Simulation summary

## TiRuO4 in I4_1md
r²SCAN results
degree of spin polarisation of a current flowing in the best direction: 16 %
maximum altermagnetic spin splitting: 0.66 eV
mean altermagnetic band splitting: 0.216 eV
E(lowest non-altermagnetic order) − E(lowest altermagnetic order): 21.7 meV per magnetic atom